First-principles data

reaction 1/2 AlH3(N(CH3)3)(g) + 1/2 [Cu(Me-amd)]2(g) → Cu(s) + 1/2 AlH2(Me-amd)(g) + 1/2 HMe-amd(g) + 1/2 N(CH3)3(g), HMe-amd: N,N'-dimethylacetamidine, Me-amd: N,N'-dimethylacetamidinate; ωB97M(2) with measured sublimation enthalpies (remark: the same calculation in ωB97M-V missed its lab check); ΔrH(298 K) -0.50 eV
amorphous Ga-Zn oxide (Ga:Zn = 2:1), O atom (bonded to 3 Ga at 1.84 to 2.00 Å), defect-free, quenched sample 8; r²SCAN (remark: such values missed their lab check; a learned potential made the glass); NQCC C_Q for ¹⁷O 4.37 MHz; asymmetry ηQ of the quadrupole coupling tensor 0.50
SiHCl3(ads) → SiHCl2(ads) + Cl(ads) on Si-terminated RhSi(011), MnP structure with axes b < a < c, at an Rh precoverage of 20.2 nm⁻², cell cross-section 1.58 nm^2; harmonic transition-state theory on rev-vdW-DF2 (remark: this method missed its lab check on clean surfaces' barriers; the saddle is mainly another motion than the bond's breaking); 300 °C reverse rate constant per site at unit coverages, log10(k/s⁻¹) -12.4; log10 of the reactive sticking coefficient at 300 °C 0.0
gas-phase dissociative ionization e⁻ + MoCl(NCMe)2 → Mo(NCMe)2⁺ (rearranged) + Cl + 2 e⁻, NCMe: acetonitrile; B2GP-PLYP-D3(BJ)//ωB97X-D3(BJ) (remark: not checked against measurements); thermodynamic threshold energy at 0 K 10.10 eV
bare NiAl(110) surface, ordered monolayer of the phosphonic acid C12H24F3O3P (R-PO(OH)2 → RPO3H* + ½ H2, R = 12,12,12-trifluorododecyl), 2-molecule cell, 3.46 molecules/nm²; optB88-vdW on rev-vdW-DF2 geometries (remark: not checked against measurements); reaction energy per molecule relative to the uncoated surface and gas-phase molecules (negative = favorable) -3.82 eV
monoclinic Ga2O3, complex formed by carbon replacing oxygen and an oxygen monovacancy (C_O–V_O), 4-fold Ga-coordinated O site (mean distance 2.01 Å) and 3-fold Ga-coordinated O site (mean distance 1.87 Å), total magnetic moment 1 μB for q = +3 and 0 μB for q = +2; DD-r2SCAN + one-dimensional multiphonon theory with HSE06 coupling (remark: one charge is never the lowest (negative U); the pair isn't bound at some charges; other routes probably dominate; depends on where the coupling is taken; such values missed their lab check badly, and real capture can be far faster); direct multiphonon electron capture cross-section at 300 K, charge state +3 8.7e-24 cm²
Zn4SeS3 [P-43m, No. 215], silicon replacing zinc (Si_Zn), atomically ordered alloy; HSE06; r_min(Si–S), charge state q = +2 2.16 Å; displacement of Si from the lattice site in charge state +2 0.04 Å; r_min(Si–S), charge state q = 0 2.45 Å; displacement of Si from the lattice site in charge state 0 0.47 Å
wurtzite ZnS containing 41.7 at.% calcium relative to total cations, fully relaxed, single Zn28Ca20S48 SQS, single domain; r²SCAN (remark: not checked against measurements); elastic tensor component C11 63 GPa; elastic tensor component C12 42 GPa; elastic tensor component C13 39 GPa; elastic tensor component C33 61 GPa; elastic tensor component C44 19 GPa